| crystal | symmetry | theory | remark | highest Γ-point phonon frequency [cm-1] |
|---|---|---|---|---|
| Co5Pd | Amm2 | PET-OMat-S (machine-learned potential) | without LO-TO splitting | 280 |